Computed values

formula	space group	system	functional	remark	result
gaseous SnH2(NH2)2	-	name: diamidodihydridotin	r2SCAN-D4//ωB97X-D3(BJ)	not checked against measurements	ionization energy without geometry relaxation 8.58 eV; adiabatic ionization energy (AIE) 8.13 eV
(10$\bar{1}$4) NiCl$_2$ surface	-	reaction Ni* + 2 Cl* + 2 H2O(g) → Ni vacancy + Ni(OH)2(g) + 2 HCl(g) at a top Ni atom (originally bonded to 5 Cl), 1.44 nm² cell	rev-vdW-DF2//r2SCAN+rVV10	r2SCAN+rVV10 missed its lab check on which materials etch	overall reaction energy per atom removed 4.23 eV
Mo5/Rh(111)	-	lowest form found, unreacted with the surface	r2SCAN+rVV10	this method missed its lab check; rests on an intact structure that is metastable against reacting with the surface; the slab's magnetism may be an artefact	energy cost of splitting off one atom as an isolated adatom 0.59 eV
Mo	-	substitutional manganese	RPBE	a doubtful electronic state	solute local moment 2.8 μB; change in total magnetic moment due to the defect 2.7 μB
amorphous SiO$_2$ surface with an OH density of 4.1 nm⁻²	-	bis(2,4-dimethylpentadienyl)ruthenium adsorbed on a full inhibitor layer of acetic acid (bound by AcOH + OH* → C2H3O2* + H2O; 3.4 per nm²), 1.45 nm² cell	HSE06-D3(BJ)//r2SCAN+rVV10	not checked against measurements; one patch of a glass that a learned potential made; the slab has a lower form	molecular ΔE$_{ads}$ (negative for binding) -0.81 eV
calcium–rhenium neutral-atom pair in isolation	-	lowest electronic state found, spin-unrestricted	scalar-relativistic r2SCAN	-	number of unpaired electrons (n$_α$ − n$_β$) at r = 0.7 Å 1; number of unpaired electrons (n$_α$ − n$_β$) at r = 0.8 Å 1; number of unpaired electrons (n$_α$ − n$_β$) at r = 0.9 Å 1; number of unpaired electrons (n$_α$ − n$_β$) at r = 1 Å 1; number of unpaired electrons (n$_α$ − n$_β$) at r = 1.1 Å 1; number of unpaired electrons (n$_α$ − n$_β$) at r = 1.2 Å 1
a-InGaZnO$_4$ (cooling rate 3 K/ps)	-	Ga atom (neighbours O at 1.79, 1.84, 1.87 and 1.89 Å; nearest metal Zn at 2.90 Å; 4.47 Å from the defect) at an O vacancy (charge +1; the missing O was bonded to 1 Ga and 2 Zn; nearest metals Ga at 1.8 Å, Zn at 2.1 Å, Zn at 2.1 Å, Zn at 3.2 Å and Zn at 3.5 Å)	DFT (r2SCAN)	not checked against measurements; a learned potential made the glass; this method's Ga and In couplings were 30 to 70% too small in two measured radicals; the isotropic part lacks core polarization; this form is never the stable one in HSE06	⁶⁹Ga isotropic hyperfine coupling constant 69.5 MHz; principal value of A(⁶⁹Ga) with the smallest magnitude 66.2 MHz; intermediate-magnitude principal value of the ⁶⁹Ga hyperfine tensor 66.4 MHz; principal ⁶⁹Ga HFCC (largest in magnitude) 76.1 MHz
amorphous Ga-Zn mixed oxide with a molar Ga-to-Zn ratio of 1:2	-	Zn atom (bonded to 4 O at 1.90 to 2.21 Å), defect-free, quenched sample 2	HSE06 on r2SCAN geometries	such values missed their lab check; a learned potential made the glass	⁶⁷Zn quadrupolar coupling constant C_Q 27.4 MHz
bixbyite In2O3	Ia-3	Ni on In's site, on the In site with 6 O neighbours at a mean 2.18 Å, net spin 0 μB at charge +1 and 1 μB at charge 0	DD-r2SCAN	a lower electronic state was found; such values missed their lab check	E$_{rel}$ (q = +1, from the q = 0 geometry) 1.17 eV; S$_{HR}$ in charge state +1, from the geometry of charge state 0 25; ħω_eff, charge state q = +1, along the +1/0 configuration coordinate 43 meV; E$_{rel}$ (q = 0, from the q = +1 geometry) 1.17 eV; S$_{HR}$ in charge state 0, from the geometry of charge state +1 30; ħω_eff, charge state q = 0, along the +1/0 configuration coordinate 35 meV
unsupported (101) nanosheet comprising 8 cationic layers of orthorhombic Pca21-Hf$_{0.5}$Zr$_{0.5}$O$_2$	-	polar axis c, Hf and Zr in alternate planes, with 1 × (NH2⁻ added on the positive face and H⁺ added on the negative face) per 37 Å² cell	HSE06 on r2SCAN+rVV10 geometries	this method missed its lab check; sensitive to the arrangement of H; the k-mesh can miss a band edge	E$_{vac}$ − E$_{VBM}$(bulk) at the positive polar surface 7.23 eV; ionisation energy from the bulk band edge (polarisation's negative face) 6.72 eV
Si(100)-(2×1) with one OH and one H on each dimer (OH all on the same side of the row) and adsorbed SiH$_2$	-	coverage 0.85 per nm², reacted: SiOH3 (with OH from the surface, on Si)	HSE06-D3//r2SCAN+rVV10	not checked against measurements; other products may be lower	reactive adsorption energy E$_{ads}$ vs. gas-phase adsorbate (more negative = stronger binding) -3.30 eV
breaking of the germanium-germanium bond in GeH$_2$(GeH$_3$)-GeH$_3$ (a molecular model of germanium) by the NH$_2$O⁻ ion in water	-	3 further explicit waters, etchant at 1 mol/L, direct path with no adduct	ωB97M-V/C-PCM//B3LYP-D4	this method missed its lab check; ωB97M-V's barriers for Ge and SiGe are far above those from measured etch rates	Gibbs free energy of activation ΔG‡ at 25 °C for the greatest climb from the reactants or any previously reached minimum 113.5 kJ/mol; log10 of the reaction rate per bond in 1/s from the Eyring equation at 25 °C with 1 M etchant -7.1
elementary step CH$_3$OH* → CH$_2$OH* + H* at the Al/Co-terminated (110) surface of CoAl	-	-	harmonic transition-state theory on rev-vdW-DF2	this method missed its lab check on barriers	200 °C forward rate constant, log10(k/s⁻¹) 6.4; 300 °C forward rate constant, log10(k/s⁻¹) 7.3; 400 °C forward rate constant, log10(k/s⁻¹) 8.0; common logarithm of the rate constant of the back reaction in s⁻¹ per site, at 300 °C and unit coverages 3.3; base-10 logarithm of the reactive sticking coefficient at 300 °C -3.5
cleavage of the NiO–Br bond in gas-phase NiOBr	-	-	CCSD(T)//ωB97X-D3(BJ)	not checked against measurements	dissociation energy at 0 K 2.76 eV
Al(C$_2$H$_5$)/θ-CuAl$_2$(001) (Al-terminated)	-	-	r2SCAN+rVV10//rev-vdW-DF2	the same calculation in rev-vdW-DF2 missed its lab check	formation energy referenced to solid Al and gas-phase CH$_4$ and H$_2$ 1.25 eV
bare rutile TiO2(110)	-	ordered monolayer of the phosphonic acid C12H27O3P (R-PO(OH)2 → RPO3H* + H*, R = dodecyl, H* on a surface anion), 3.49 molecules per nm², 2 per cell	r2SCAN+rVV10 on rev-vdW-DF2 geometries	not checked against measurements; sensitive to the slab's thickness; protons moved, so the layer isn't quite the equation's product	energy of reaction per attached molecule starting from the unfunctionalised substrate and the gas (negative if downhill) -3.55 eV